Calculated properties

When NaBiTe2 (R-3m) is calculated with r²SCAN, the calculated density is 6.125 g/cm3, the avg. NN distance rNN is 3.183 Å, the lattice parameter along the a axis is 4.483 Å, the lattice parameter c is 22.76 Å and the average distance from the Na site to its 6 nearest neighbors is 3.264 Å. When rhombohedral Mo3AsP2 (No. 155) is calculated with r²SCAN, the calculated density is 7.831 g/cm3, the avg. NN distance rNN is 2.471 Å, the lattice parameter along the a axis is 5.676 Å, the lattice parameter c is 9.683 Å, the mean P–neighbor distance (6 nearest neighbors) is 2.478 Å and the mean As–neighbor distance (6 nearest neighbors) is 2.507 Å. When trigonal Zn8S3SeTe4 (No. 156) is calculated with r²SCAN, the calculated density is 5.144 g/cm3, the avg. NN distance rNN is 2.440 Å, the lattice parameter along the a axis is 4.093 Å, the lattice parameter c is 26.90 Å and the average distance from the Zn site to its 4 nearest neighbors is 2.516 Å. We ran HSE on ZnCdSb4 (Pc) and found that its calculated density is 5.463 g/cm3, its avg. NN distance rNN is 2.710 Å, its lattice parameter along the a axis is 6.082 Å, its cell length b is 6.087 Å, its lattice parameter c is 10.92 Å and its cell angle beta (conventional cell) is 90.64 degrees. When Ti3ZnAl2 (P4/mmm) is calculated with GGA-PBEsol, the calculated density is 4.714 g/cm3, the avg. NN distance rNN is 2.772 Å, the lattice parameter along the a axis is 2.777 Å, the lattice parameter c is 12.01 Å and the average distance from the Zn site to its 12 nearest neighbors is 2.770 Å. When NbSn2S6 (R-3) is calculated with r2SCAN+D3(BJ), the calculated density is 4.284 g/cm3, the avg. NN distance rNN is 2.506 Å, the lattice parameter along the a axis is 6.341 Å, the lattice parameter c is 17.45 Å and the average distance from the Nb site to its 6 nearest neighbors is 2.483 Å. When tetragonal Ru2TiSb (No. 123) is calculated with r²SCAN, the calculated density is 9.964 g/cm3, the avg. NN distance rNN is 2.729 Å, the lattice parameter along the a axis is 4.266 Å, the lattice parameter c is 3.404 Å and the average distance from the Ti site to its 14 nearest neighbors is 2.908 Å. When orthorhombic Al3PtNb2 (No. 65) is calculated with r²SCAN, the calculated density is 8.040 g/cm3, the avg. NN distance rNN is 2.707 Å, the lattice parameter along the a axis is 3.631 Å, the cell length b is 12.26 Å, the lattice parameter c is 4.284 Å and the average distance from the Nb site to its 12 nearest neighbors is 2.841 Å. When Zr4Rh4Bi3Sb (P-43m) is calculated with r²SCAN, the calculated density is 9.759 g/cm3, the avg. NN distance rNN is 2.749 Å, the lattice parameter along the a axis is 6.379 Å, the mean Sb–neighbor distance (4 nearest neighbors) is 2.723 Å and the mean Bi–neighbor distance (4 nearest neighbors) is 2.775 Å. When LaHBrI (R3m) is calculated with HSE06+D3, the calculated density is 5.099 g/cm3, the avg. NN distance rNN is 2.771 Å, the lattice parameter along the a axis is 4.155 Å, the lattice parameter c is 22.66 Å and the average distance from the H site to its 3 nearest neighbors is 2.399 Å. When Sr3Sc2O6 (I4/mmm) is calculated with r²SCAN, the calculated density is 4.513 g/cm3, the avg. NN distance rNN is 2.137 Å, the lattice parameter along the a axis is 4.057 Å, the lattice parameter c is 20.07 Å and the average distance from the Sc site to its 5 nearest neighbors is 2.041 Å. We ran r²SCAN on cubic MoVNb2 (No. 225) and found that its calculated density is 8.518 g/cm3, its avg. NN distance rNN is 2.762 Å, its lattice parameter along the a axis is 6.378 Å and its average distance from the V site to its 8 nearest neighbors is 2.762 Å. We ran r²SCAN on Na2LiWO3F3 (R3) and found that its calculated density is 4.610 g/cm3, its avg. NN distance rNN is 1.994 Å, its lattice parameter along the a axis is 5.320 Å, its lattice parameter c is 15.07 Å, its mean Na–neighbor distance (6 nearest neighbors) is 2.322 Å and its mean Li–neighbor distance (6 nearest neighbors) is 2.121 Å. We ran GGA-PBEsol on hexagonal SnAlLa (No. 187) and found that its calculated density is 6.125 g/cm3, its avg. NN distance rNN is 2.891 Å, its lattice parameter along the a axis is 4.572 Å, its lattice parameter c is 4.262 Å and its average distance from the Sn site to its 3 nearest neighbors is 2.640 Å. We ran r²SCAN on rhombohedral Ag3Co3O4 (No. 166) (remark: not the ground state) and found that its calculated density is 6.249 g/cm3, its avg. NN distance rNN is 1.932 Å, its lattice parameter along the a axis is 5.959 Å, its lattice parameter c is 14.63 Å and its average distance from the Co site to its 2 nearest neighbors is 1.818 Å. We ran GGA-PBEsol on monoclinic Mg2Ge4TeS2Se3 (No. 8) and found that its calculated density is 4.985 g/cm3, its avg. NN distance rNN is 2.680 Å, its lattice parameter along the a axis is 20.33 Å, its cell length b is 3.928 Å, its lattice parameter c is 6.796 Å and its cell angle beta (conventional cell) is 109.5 degrees. We ran r²SCAN on trigonal Al2MoHf3 (No. 164) and found that its calculated density is 10.27 g/cm3, its avg. NN distance rNN is 2.823 Å, its lattice parameter along the a axis is 4.703 Å, its lattice parameter c is 5.786 Å and its average distance from the Mo site to its 14 nearest neighbors is 3.044 Å. When monoclinic Ag2ThSr2S5 (No. 12) is calculated with HSE, the calculated density is 5.310 g/cm3, the avg. NN distance rNN is 2.699 Å, the lattice parameter along the a axis is 13.65 Å, the cell length b is 4.106 Å, the lattice parameter c is 10.07 Å and the cell angle beta (conventional cell) is 119.7 degrees. When Zr4RhCu (Cmmm) is calculated with r²SCAN, the calculated density is 7.622 g/cm3, the avg. NN distance rNN is 2.848 Å, the lattice parameter along the a axis is 4.633 Å, the cell length b is 10.78 Å, the lattice parameter c is 4.635 Å and the average distance from the Zr site to its 14 nearest neighbors is 3.142 Å. We ran GGA-PBEsol on LaYGa2Zn2 (P-3m1) and found that its calculated density is 6.593 g/cm3, its avg. NN distance rNN is 2.735 Å, its lattice parameter along the a axis is 4.388 Å, its lattice parameter c is 7.521 Å and its average distance from the Zn site to its 3 nearest neighbors is 2.535 Å. When tetragonal Co2LaGe2 (No. 139) is calculated with r²SCAN, the calculated density is 7.853 g/cm3, the avg. NN distance rNN is 2.506 Å and the mean Co–neighbor distance (4 nearest neighbors) is 2.335 Å. When monoclinic Zr2LiNa3Se6 (No. 12) is calculated with r²SCAN, the calculated density is 4.359 g/cm3, the avg. NN distance rNN is 2.743 Å, the lattice parameter along the a axis is 6.955 Å, the cell length b is 11.97 Å, the lattice parameter c is 7.049 Å and the cell angle beta (conventional cell) is 108.2 degrees. We ran r²SCAN on orthorhombic GaCdNi (No. 38) and found that its calculated density is 7.866 g/cm3, its avg. NN distance rNN is 2.522 Å, its lattice parameter along the a axis is 4.257 Å, its cell length b is 5.542 Å, its lattice parameter c is 8.620 Å and its average distance from the Cd site to its 10 nearest neighbors is 2.811 Å. We ran r²SCAN on monoclinic Zr2HfK3Te6 (No. 8) and found that its calculated density is 5.461 g/cm3, its avg. NN distance rNN is 3.057 Å, its lattice parameter along the a axis is 7.191 Å, its cell length b is 12.45 Å, its lattice parameter c is 8.779 Å and its cell angle beta (conventional cell) is 105.8 degrees.